Simulation summary

Formula  Symmetry  System  Theory  Remark  Result
alpha-quartz GeO2  P3121  interstitial Zr, in the lowest form on its migration path  hybrid DFT (HSE06)  a rival form or path lies close; not checked against measurements  relaxation volume in charge state +4 with the Fermi level at the valence band maximum -16.5 Å³; relaxation volume of the defect with charge +4, electron chemical potential at the CBM 19.4 Å³
α-Al$_{2}$O$_{3}$  R$\bar{3}$c, No. 167  substitutional zirconium impurity at the aluminum site neighboring a substitutional yttrium impurity at the aluminum site, in its lowest form at each charge  hybrid DFT (HSE06)  not checked against measurements  Ω$_{rel}$ at q = 0 25.6 Å³
bixbyite In$_{2}$O$_{3}$  Ia$\bar{3}$, No. 206  substitutional nitrogen impurity at the oxygen site neighboring a substitutional hafnium impurity at the indium site, in its lowest form at each charge  DFT (r2SCAN)  the pair may not be bound; not checked against measurements  relaxation volume in charge state +2 with the Fermi level at the valence band maximum 3.8 Å³; relaxation volume of the defect with charge +2, electron chemical potential at the CBM 14.6 Å³; (dE_f/dε_∥)_min over orientations, (001) biaxial strain, tension positive, q = +2, E$_{F}$ = E$_{VBM}$ -101 meV/%; upper bound over defect orientations of the formation energy change per unit tensile biaxial strain in the (001) plane, charge +2, Fermi level at VBM 40 meV/%; dE_f/dε for uniaxial stress ∥ [110] (ε > 0 in tension, q = +2, E$_{F}$ = E$_{VBM}$, min. over orientations) -44 meV/%; maximum strain derivative of the defect formation energy over orientations, uniaxial tension along [110], charge state +2, Fermi level at the VBM 37 meV/%
α-quartz SiO2  P3221  C on O's site next to interstitial Na, in its lowest form at each charge  HSEsol  not checked against measurements  Ω$_{rel}$ at q = 0 25.2 Å³
monoclinic HfO2  P21/c  Sn on Hf's site next to interstitial Cu, in its lowest form at each charge  hybrid DFT (HSE06)  not checked against measurements  relaxation volume in charge state +2 with the Fermi level at the valence band maximum 7.1 Å³; relaxation volume of the defect with charge +2, electron chemical potential at the CBM 7.3 Å³
NiAl  Pm-3m  interstitial I, most stable site, I takes a site of Al and pushes that atom out, I next to 9 Ni and 6 Al, one Al atom moved from its own site to a site of Ni, host Ni displaced off the lattice sites  DFT (r2SCAN)  rough, from a coarse k-mesh  relaxation volume 37.4 Å³
β-Ga2O3  C2/m  Hf on Ga's site next to a vacancy of Ga, in its lowest form at each charge  DFT (r2SCAN)  not checked against measurements  Ω$_{rel}$ at q = 0 3.7 Å³
Ni$_{3}$Si  Pm$\bar{3}$m, No. 221  interstitial chlorine atom, another low site, Cl next to 6 Ni and 2 Si, host Ni displaced off the lattice sites, 1.24 Å from the nearest ideal Ni site  DFT (r2SCAN)  rough, from a coarse k-mesh  relaxation volume 25.1 Å³
Al$_{2}$Sc  Fd$\bar{3}$m, No. 227  scandium vacancy neighboring an interstitial nitrogen atom  DFT (r2SCAN)  only metastable, as the same atoms are lower as a pair  defect relaxation volume (192-site supercell) 6.5 Å³; minimum interatomic distance between the defect atom and Al 1.89 angstrom; d(N–vac) 1.77 angstrom
diamond cubic Si  -  interstitial oxygen atom neighboring a substitutional platinum dopant, in its lowest form at each charge  hybrid DFT (HSE06)  -  relaxation volume in charge state +1 with the Fermi level at the valence band maximum 10.9 Å³; relaxation volume of the defect with charge +1, electron chemical potential at the CBM 8.0 Å³; (dE_f/dε_∥)_min over orientations, (001) biaxial strain, tension positive, q = +1, E$_{F}$ = E$_{VBM}$ -117 meV/%; upper bound over defect orientations of the formation energy change per unit tensile biaxial strain in the (001) plane, charge +1, Fermi level at VBM -18 meV/%; dE_f/dε for uniaxial stress ∥ [110] (ε > 0 in tension, q = +1, E$_{F}$ = E$_{VBM}$, min. over orientations) -117 meV/%; maximum strain derivative of the defect formation energy over orientations, uniaxial tension along [110], charge state +1, Fermi level at the VBM 44 meV/%
β-Si$_{3}$N$_{4}$  P6$_{3}$/m, No. 176  substitutional iron impurity at the silicon site, in its lowest form at each charge  hybrid DFT (HSE06)  not checked against measurements  relaxation volume in charge state -2 with the Fermi level at the valence band maximum 10.5 Å³; relaxation volume of the defect with charge -2, electron chemical potential at the CBM 6.1 Å³
alpha-GaN  -  interstitial hydrogen atom neighboring a substitutional tin impurity at the gallium site, in its lowest form at each charge  DD-r2SCAN  not checked against measurements  Ω$_{rel}$ at q = 0 9.4 Å³; rate of change of formation energy with (001) in-plane biaxial tensile strain at charge 0 -156 meV/%; minimum ∂E$_{form}$/∂ε over orientations, uniaxial tension along [100] with lateral relaxation, charge state 0 -61 meV/%; strain derivative of the defect formation energy for uniaxial stress along [100] (tensile strain positive), charge state 0, maximum over defect orientations -48 meV/%
4H-SiC  -  carbon self-interstitial neighboring a carbon-on-silicon antisite, in its lowest form at each charge  DD-r2SCAN  not checked against measurements  relaxation volume in charge state +1 with the Fermi level at the valence band maximum 0.7 Å³; relaxation volume of the defect with charge +1, electron chemical potential at the CBM 1.1 Å³; sensitivity of the defect formation energy to biaxial tensile strain in the (001) plane, charge state +1, electron chemical potential at the VBM -41 meV/%; dE_f/dε for uniaxial stress ∥ [100] (ε > 0 in tension, q = +1, E$_{F}$ = E$_{VBM}$, min. over orientations) -86 meV/%; maximum strain derivative of the defect formation energy over orientations, uniaxial tension along [100], charge state +1, Fermi level at the VBM 123 meV/%
wurtzite AlN  P63mc  Sc on Al's site next to Ti on Al's site, in its lowest form at each charge  DD-r2SCAN  not checked against measurements  Ω$_{rel}$ at q = 0 11.6 Å³; rate of change of formation energy with (001) in-plane biaxial tensile strain at charge 0 -358 meV/%; minimum ∂E$_{form}$/∂ε over orientations, uniaxial tension along [100] with lateral relaxation, charge state 0 -141 meV/%; strain derivative of the defect formation energy for uniaxial stress along [100] (tensile strain positive), charge state 0, maximum over defect orientations -120 meV/%
HfZrO$_{4}$  Pc, No. 7  oxygen vacancy neighboring a substitutional tantalum impurity at the hafnium site, an ordered alloy, in its lowest form at each charge  DFT (r2SCAN)  not checked against measurements  relaxation volume in charge state +3 with the Fermi level at the valence band maximum -0.1 Å³; relaxation volume of the defect with charge +3, electron chemical potential at the CBM 6.1 Å³; sensitivity of the defect formation energy to biaxial tensile strain in the (001) plane, charge state +3, electron chemical potential at the VBM -85 meV/%; slope of defect formation energy vs. tensile strain, uniaxial stress along [100], charge +3, Fermi level at the valence band edge -74 meV/%
ZnTe  F$\bar{4}$3m, No. 216  substitutional aluminum impurity at the zinc site neighboring a substitutional aluminum impurity at the zinc site, in its lowest form at each charge  DFT (r2SCAN)  the pair may not be bound; not checked against measurements  relaxation volume in charge state +2 with the Fermi level at the valence band maximum 16.4 Å³; relaxation volume of the defect with charge +2, electron chemical potential at the CBM 48.7 Å³; (dE_f/dε_∥)_min over orientations, (001) biaxial strain, tension positive, q = +2, E$_{F}$ = E$_{VBM}$ -47 meV/%; upper bound over defect orientations of the formation energy change per unit tensile biaxial strain in the (001) plane, charge +2, Fermi level at VBM -45 meV/%; dE_f/dε for uniaxial stress ∥ [110] (ε > 0 in tension, q = +2, E$_{F}$ = E$_{VBM}$, min. over orientations) -23 meV/%; maximum strain derivative of the defect formation energy over orientations, uniaxial tension along [110], charge state +2, Fermi level at the VBM -22 meV/%
monoclinic ZrO$_{2}$  P2$_{1}$/c, No. 14  oxygen vacancy neighboring a substitutional fluorine impurity at the oxygen site, in the lowest form on its migration path  DFT (PBEsol)  a rival form or path lies close; not checked against measurements  relaxation volume in charge state +1 with the Fermi level at the valence band maximum -2.9 Å³; relaxation volume of the defect with charge +1, electron chemical potential at the CBM -1.9 Å³
ZrSiO$_{4}$  I4$_{1}$/amd, No. 141  interstitial germanium atom, in the lowest form on its migration path  DFT (PBEsol)  depends on the cell's size; a rival form or path lies close; not checked against measurements  relaxation volume in charge state +4 with the Fermi level at the valence band maximum 15.7 Å³; relaxation volume of the defect with charge +4, electron chemical potential at the CBM 32.2 Å³
W2C  P-31m  O migration by the interstitial mechanism, at the highest saddle for diffusion in three dimensions, O next to 4 W and 3 C  DFT (r2SCAN)  rough, from a coarse k-mesh  relaxation volume 8.8 Å³
cubic Sc$_{2}$O$_{3}$  -  oxygen vacancy neighboring a substitutional magnesium impurity at the scandium site, in its lowest form at each charge  DD-r2SCAN  not checked against measurements  Ω$_{rel}$ at q = 0 -1.6 Å³
Ti$_{5}$Si$_{3}$  P6$_{3}$/mcm, No. 193  Br bound to the Ti vacancy, the lowest of the inequivalent Ti sites, Br next to 5 Ti and 3 Si  DFT (r2SCAN)  rough, from a coarse k-mesh  relaxation volume 12.0 Å³
zinc-blende ZnS  F$\bar{4}$3m, No. 216  interstitial germanium atom, in the lowest form on its migration path  DFT (PBEsol)  a rival form or path lies close; not checked against measurements  Ω$_{rel}$ at q = 0 29.9 Å³
wurtzite ZnO  P63mc  Li on Zn's site next to Li on Zn's site, in its lowest form at each charge  DFT (r2SCAN)  the pair may not be bound; not checked against measurements  relaxation volume in charge state -2 with the Fermi level at the valence band maximum -7.2 Å³; relaxation volume of the defect with charge -2, electron chemical potential at the CBM -10.5 Å³; sensitivity of the defect formation energy to biaxial tensile strain in the (001) plane, charge state -2, electron chemical potential at the VBM 75 meV/%; dE_f/dε for uniaxial stress ∥ [100] (ε > 0 in tension, q = -2, E$_{F}$ = E$_{VBM}$, min. over orientations) 18 meV/%; maximum strain derivative of the defect formation energy over orientations, uniaxial tension along [100], charge state -2, Fermi level at the VBM 20 meV/%
zinc-blende InP  F-43m  Cd on In's site next to O on P's site, in its lowest form at each charge  DFT (r2SCAN)  -  Ω$_{rel}$ at q = 0 -15.9 Å³; rate of change of formation energy with (001) in-plane biaxial tensile strain at charge 0 61 meV/%; minimum ∂E$_{form}$/∂ε over orientations, uniaxial tension along [110] with lateral relaxation, charge state 0 16 meV/%; strain derivative of the defect formation energy for uniaxial stress along [110] (tensile strain positive), charge state 0, maximum over defect orientations 45 meV/%
rutile SnO$_{2}$  -  substitutional niobium impurity at the tin site neighboring a substitutional gallium impurity at the tin site, in its lowest form at each charge  DD-r2SCAN  not checked against measurements  Ω$_{rel}$ at q = 0 -6.2 Å³; rate of change of formation energy with (001) in-plane biaxial tensile strain at charge 0 74 meV/%; formation energy change per unit tensile strain under [100] uniaxial stress, defect charge 0 15 meV/%
zircon-type HfSiO$_{4}$  -  substitutional yttrium impurity at the hafnium site neighboring a substitutional boron impurity at the silicon site, in its lowest form at each charge  DFT (r2SCAN)  the pair may not be bound; not checked against measurements  relaxation volume in charge state -2 with the Fermi level at the valence band maximum 3.4 Å³; relaxation volume of the defect with charge -2, electron chemical potential at the CBM -4.5 Å³; sensitivity of the defect formation energy to biaxial tensile strain in the (001) plane, charge state -2, electron chemical potential at the VBM -101 meV/%; dE_f/dε for uniaxial stress ∥ [100] (ε > 0 in tension, q = -2, E$_{F}$ = E$_{VBM}$, min. over orientations) -49 meV/%; maximum strain derivative of the defect formation energy over orientations, uniaxial tension along [100], charge state -2, Fermi level at the VBM -47 meV/%
ZB GaAs  -  gallium vacancy neighboring a substitutional tellurium impurity at the arsenic site, in its lowest form at each charge  DD-r2SCAN  the spin is unsure  Ω$_{rel}$ at q = 0 -2.0 Å³; lower bound over defect orientations of the formation energy change per unit tensile biaxial strain in the (001) plane, defect charge 0 -4 meV/%; largest (most positive or least negative) strain derivative of the formation energy among defect orientations, (001) biaxial tension, q = 0 18 meV/%; minimum ∂E$_{form}$/∂ε over orientations, uniaxial tension along [110] with lateral relaxation, charge state 0 -21 meV/%; strain derivative of the defect formation energy for uniaxial stress along [110] (tensile strain positive), charge state 0, maximum over defect orientations 22 meV/%
cubic BAs  F$\bar{4}$3m, No. 216  substitutional manganese impurity at the boron site, in its lowest form at each charge  DFT (r2SCAN)  not checked against measurements  Ω$_{rel}$ at q = 0 16.2 Å³; lower bound over defect orientations of the formation energy change per unit tensile biaxial strain in the (001) plane, defect charge 0 -307 meV/%; largest (most positive or least negative) strain derivative of the formation energy among defect orientations, (001) biaxial tension, q = 0 -175 meV/%; minimum ∂E$_{form}$/∂ε over orientations, uniaxial tension along [110] with lateral relaxation, charge state 0 -151 meV/%; strain derivative of the defect formation energy for uniaxial stress along [110] (tensile strain positive), charge state 0, maximum over defect orientations -86 meV/%
sinoite (Si$_{2}$N$_{2}$O)  -  nitrogen-on-oxygen antisite neighboring a substitutional carbon impurity at the nitrogen site, in its lowest form at each charge  DD-r2SCAN  not checked against measurements  relaxation volume in charge state -1 with the Fermi level at the valence band maximum 8.9 Å³; relaxation volume of the defect with charge -1, electron chemical potential at the CBM -1.2 Å³
zinc-blende ZnSe  F$\bar{4}$3m, No. 216  substitutional phosphorus impurity at the selenium site, in its lowest form at each charge  hybrid DFT (HSE06)  not checked against measurements  relaxation volume in charge state +1 with the Fermi level at the valence band maximum 16.8 Å³; relaxation volume of the defect with charge +1, electron chemical potential at the CBM 28.3 Å³; (dE_f/dε_∥)_min over orientations, (001) biaxial strain, tension positive, q = +1, E$_{F}$ = E$_{VBM}$ -95 meV/%; upper bound over defect orientations of the formation energy change per unit tensile biaxial strain in the (001) plane, charge +1, Fermi level at VBM 25 meV/%; dE_f/dε for uniaxial stress ∥ [110] (ε > 0 in tension, q = +1, E$_{F}$ = E$_{VBM}$, min. over orientations) -54 meV/%; maximum strain derivative of the defect formation energy over orientations, uniaxial tension along [110], charge state +1, Fermi level at the VBM 35 meV/%
rhombohedral LaAlO3  R-3c  Hf on Al's site next to a vacancy of La, in its lowest form at each charge  DD-r2SCAN  rough, as the host's stress is far from linear; not checked against measurements  relaxation volume in charge state -2 with the Fermi level at the valence band maximum 13.8 Å³; relaxation volume of the defect with charge -2, electron chemical potential at the CBM 16.5 Å³; sensitivity of the defect formation energy to biaxial tensile strain in the (001) plane, charge state -2, electron chemical potential at the VBM -241 meV/%; dE_f/dε for uniaxial stress ∥ [100] (ε > 0 in tension, q = -2, E$_{F}$ = E$_{VBM}$, min. over orientations) -98 meV/%; maximum strain derivative of the defect formation energy over orientations, uniaxial tension along [100], charge state -2, Fermi level at the VBM -28 meV/%
TiC  Fm$\bar{3}$m, No. 225  interstitial argon atom, another low site, Ar takes a site of C and pushes that atom out, Ar next to 6 Ti and 13 C, host C displaced off the lattice sites, 0.06 Å from the nearest ideal C site  DFT (r2SCAN)  rough, from a coarse k-mesh  relaxation volume 21.6 Å³